Computed values

formula	space group	system	theory	remark	result
thiophene adsorbed on amorphous Si2N2O with 1.7 NH2, 3.4 OH and 3.4 NH per nm²	-	coverage 0.85 per nm², intact	r2SCAN+rVV10	one small patch, and a learned potential made the glass; the surface is metastable, as it has a lower form	q<sub>ads</sub> (Bader, net) 0.03 e; vacuum level shift ΔE<sub>vac</sub> due to adsorption -0.01 eV
reaction TaF<sub>2</sub>Cl<sub>2</sub>(g) → TaFCl<sub>2</sub>(g) + F(g)	-	-	PBE0-D3(BJ)//ωB97X-D3(BJ)	not checked against measurements; a ground state's spin is unsure	bond dissociation energy D_0 5.80 eV
Al	Fm-3m, #225	pair of substitutional Ti and P atoms on the Al sublattice, cell with 108 lattice sites, actual separation 4.66 Å, nominal site separation 4.88 Å, 2 mutual host neighbours	PBEsol on rescaled r2SCAN geometries	the same calculation in r2SCAN missed its lab check on indium's pairs in Cu and Ag; takes r2SCAN's k-mesh correction, which is too large for this functional	binding energy E<sub>b</sub> (positive values indicate an attractive interaction) 0.038 eV
(10-10) face of beta-Si<sub>3</sub>N<sub>4</sub> carrying 4.5 NH<sub>2</sub> sites and 4.5 NH sites per nm²	-	band of the N-H stretch of NH bonded to two Si (6 modes per cell), 1.3 nm² per periodic cell	r2SCAN+rVV10	not checked against measurements	out-of-plane IR intensity per cell 22 km/mol
interstitial F in amorphous In-Ga-Zn-O with an In:Ga:Zn atomic ratio of 2:3:1	-	fluoride site at q = -1, bond lengths F–Ga 1.91 Å, F–Zn 2.02 and 2.05 Å, Fermi level at the CBM, relative to ½F<sub>2</sub>	r2SCAN	a learned potential made the glass; not checked against measurements; one site in one model	defect formation energy, q = -1 -3.42 eV
NO on fluorinated monoclinic HfO<sub>2</sub>(-111) with 18.3 F/nm²	-	molecular adsorption, coverage 0.76 nm⁻²	r2SCAN+rVV10	the surface is metastable, as it has a lower form	E<sub>def</sub>(surface) 0.12 eV; adsorbate distortion energy 0.01 eV; adsorbate-surface interaction energy E<sub>int</sub> at the adsorbed geometry -0.58 eV; non-local dispersion part of the adsorption energy -0.17 eV; change in zero-point vibrational energy on adsorption 0.05 eV; highest-frequency harmonic mode of the adsorbate 1988 cm-1
Al<sub>0.25</sub>Ga<sub>0.75</sub>N (10-10) surface, otherwise clean	-	reaction CH3* + H* → CH4(g) (recombinative desorption) at two bonded surface atoms (Ga-CH3 and N-H), in-plane supercell area 1.29 nm²	transition-state theory on rev-vdW-DF2//r2SCAN+rVV10	r2SCAN+rVV10 missed its lab check on barriers; one random arrangement of the alloy	log10 of the rate constant in s⁻¹ at 700 °C 1.3; log10 of the rate constant in s⁻¹ at 900 °C 3.3; log10 of the rate constant in s⁻¹ at 1100 °C 4.7
reaction Cu(P(CH3)3)(Cp)* → Cu(cyclo[CCHCHCHCH])(P(CH3)3)* + H* on Al-terminated θ-CuAl2(001)	-	-	harmonic transition-state theory on optB88-vdW//rev-vdW-DF2	the same calculation in rev-vdW-DF2 missed its lab check on barriers	log10 of the forward rate constant in s⁻¹ at 200 °C 3.2; log10 of the forward rate constant in s⁻¹ at 300 °C 4.9; log10 of the forward rate constant in s⁻¹ at 400 °C 6.2; 300 °C reverse rate constant per site at unit coverages, log10(k/s⁻¹) 2.8; log10 of the reactive sticking probability at 300 °C 0.0
an adlayer of CH3 on Si-terminated CoSi2(111)	-	1.12 nm² cell	RPBE//rev-vdW-DF2	not checked against measurements	average adsorption energy per adsorbate at a coverage of 0.9 nm⁻² (negative if bound) -1.90 eV
atomic I adsorbed on Ru/Si-terminated CsCl-type RuSi(110)	-	-	optB88-vdW//rev-vdW-DF2	the same calculation in rev-vdW-DF2 missed its lab check	surface binding energy of the adsorbate, E<sub>b</sub> (negative if bound) -2.67 eV; formation energy ΔE<sub>f</sub> with respect to gaseous HI and H<sub>2</sub> -1.59 eV
bcc Mo(110) / C11b Re2Al(103) junction	-	from bottom to top, 6:2 cell coincidence, strain no more than 2.8%, close-packed rows aligned	r2SCAN	an idealized interface	interlayer distance, lower Mo to upper Re<sub>2</sub>Al 2.21 Å; shortest interfacial Mo–Al bond length, lower Mo to upper Re<sub>2</sub>Al 2.72 Å; shortest interfacial Mo–Re bond length, lower Mo to upper Re<sub>2</sub>Al 2.64 Å
α-Al<sub>2</sub>O<sub>3</sub>	-	H<sub>i</sub>-Ge<sub>Al</sub> complex, lowest formation energy configuration for each q	HSE06	the supercell may bias an open shell's anisotropy; not checked against measurements	Fermi level above E<sub>V</sub> at which the stable charge state changes between 0 and -1, for a hydrostatic volume change of -1.5% 5.978 eV; Fermi level above E<sub>V</sub> at which the stable charge state changes between 0 and -1, for a hydrostatic volume change of +1.5% 5.698 eV; (0/-1) charge transition level above the VBM at -2% biaxial strain in the (001) plane 5.930 eV; (0/-1) charge transition level above the VBM at +2% biaxial strain in the (001) plane 5.536 eV; ε(0/-1) − E<sub>VBM</sub> under [100] uniaxial stress at -1% strain 5.851 eV; ε(0/-1) − E<sub>VBM</sub> under [100] uniaxial stress at +1% strain 5.783 eV
bare W(110)	-	reaction Mo(PhEt)2 → C16H19Mo* + H* (by C-H scission; Mo(PhEt)2 = bis(ethylbenzene)molybdenum) at a full inhibitor layer of trimethoxy(propyl)silane (bound by Si(nPr)(OMe)3 → SiC5H13O2* + CH2O* + ½ H2; 2.0 per nm²), less one molecule per cell,, 1.48 nm² cell, gas at 10 Pa	transition-state theory on r2SCAN+rVV10	not checked against measurements; from a constrained structure, not a true saddle; the reference layer relaxed to a lower form; with estimated vibrations	log10 of the site-normalised net rate (s⁻¹) at 150 °C, parallel reactions not considered 4.2; log10 of the site-normalised net rate (s⁻¹) at 250 °C, parallel reactions not considered 4.1; log10 of the site-normalised net rate (s⁻¹) at 350 °C, parallel reactions not considered 4.1
anatase TiO<sub>2</sub>:Sc (2 Sc replacing Ti, 1 O vacancy, 24-formula-unit cell)	-	stress-free orthorhombic cell (Pmm2), most stable ordering examined	r2SCAN+rVV10	not checked against measurements	effective coordination number (ECoN) of Sc 5.6; maximum Sc displacement from the ideal position 0.06 Å; maximum O displacement from the ideal position 0.44 Å
O-site N in amorphous In-Ga mixed oxide ([In]:[Ga] = 1:2)	-	O position, pre-defect bond distances (Å): 1.85 (Ga), 2.12 (In), 2.19 (In), 2.21 (Ga)	HSE06 (relaxed in HSE06)	a learned potential made the glass; not checked against measurements, and a related check on crystals missed; one site in one model	transition level (+/−) above E<sub>v</sub> 1.48 eV
amorphous InGaZnO4 (cooled at 270 K/ps)	-	Zn atom (bonded to 4 O; 3.23 Å from the defect) at an O vacancy (charge +2; the missing O was bonded to 1 In, 1 Ga and 2 Zn; nearest metals In at 2.4 Å, Zn at 2.4 Å, Ga at 2.6 Å, Zn at 3.0 Å and Zn at 3.2 Å)	HSE06 on r2SCAN geometries	such values missed their lab check; a learned potential made the glass	⁶⁷Zn C_Q -21.1 MHz
gaseous RuF2(OH)	-	name: difluoro(hydroxo)ruthenium	ωB97X-D3(BJ)	-	vibrational zero-point energy 0.468 eV; lowest harmonic vibrational frequency 151 cm-1; maximum harmonic vibrational wavenumber 3837 cm-1
iron–rhodium neutral-atom pair in isolation	-	lowest-lying state found, unrestricted orbitals	scalar-relativistic r2SCAN	-	⟨S**2⟩ at r = 2 Å 8.84
Ir(111), with a quarter layer of O in fcc hollows (2×2)	-	C atom (in C4H10Al; bonded to 2 H, C and Al, and to Ir of the surface) of reacted AlEt3 (split into C4H10Al (on Ir and O) and C2H5 (on O)), coverage 0.98 per nm²	r2SCAN ΔSCF on r2SCAN+rVV10 geometries	not checked against measurements; other products may be lower	core-level C 1s binding-energy shift (relative to C bonded to 2 H, C and Al in gaseous AlEt3, after adding the adsorbate-free surface's work function) 0.09 eV; initial-state part of the C 1s shift (relative to C bonded to 2 H, C and Al in gaseous AlEt3, after adding the adsorbate-free surface's work function) 2.78 eV; final-state (screening) part of the C 1s shift (relative to C bonded to 2 H, C and Al in gaseous AlEt3, after adding the adsorbate-free surface's work function) -2.69 eV
otherwise bare Si(001)-2×1 surface with a full top layer of Ge atoms	-	reaction Bi (adatom) + Ge (top layer) → Bi (top layer) + Ge (adatom) (an adatom's exchange into the top layer), in-plane supercell area 2.36 nm²	r2SCAN+rVV10	-	ZPE contribution to the activation energy -0.02 eV; zero-point vibrational contribution to the energy of reaction 0.00 eV
methylated a-SiO<sub>2</sub> representing SiOCH, with surface densities of 2.8 nm⁻² for Si-CH<sub>3</sub> and 1.4 nm⁻² for OH	-	reaction Ru(chd)(CO)3 → Ru(chd)(CO)2* + CO (Ru(chd)(CO)3 = tricarbonyl(1,3-cyclohexadiene)ruthenium), A = 1.45 nm², P = 10 Pa	transition-state theory on r2SCAN+rVV10	not checked against measurements; one patch of a glass that a learned potential made; the slab may have a lower form; with estimated vibrations	Arrhenius activation energy of the gaseous product's desorption step, 250 °C 0.30 eV; log₁₀ of the Arrhenius prefactor for desorption of the gaseous reaction product, in s⁻¹, at 250 °C 14.7; 250 °C desorption rate constant of the gaseous product, as log10(k/s⁻¹) 11.8
Li<sub>2</sub>RhIn	F-43m, #216	-	RPBE	-	length of lattice vector a 6.386 Å
zincblende BP	F-43m, #216	W<sub>i</sub> defect	DD-RSH-CAM	a lower state may be missing; this method missed its lab check on levels	zero-phonon transition energy for electron capture by the q = +1 defect 1.20 eV
Si	-	Au<sub>Si</sub> defect, +1 charge state, excluding phonon scattering by free carriers	PBEsol (partly with r2SCAN force constants) + T-matrix and Boltzmann transport	the same calculation in r2SCAN missed its lab check on dopants that give free carriers; rough, as its electronic state depends on the k-points; the force constants are rough; sensitive to a small gap between the defect's levels	lattice heat conductivity for 1 × 10¹⁷ defects per cubic centimetre at 300 K 126 W/(m K); lattice thermal conductivity (LTC) with 1 × 10^18 defects/cm^3 at T = 300 K 107 W/(m K); κ<sub>L</sub> at 300 K with 1 × 10¹⁹ defects/cm³ 67.8 W/(m K); lattice contribution to the thermal conductivity at 300 K with 1 × 10²⁰ defects per cm³ 26.2 W/(m K); lattice thermal conductivity (LTC) with 1 × 10^21 defects/cm^3 at T = 300 K 5.73 W/(m K)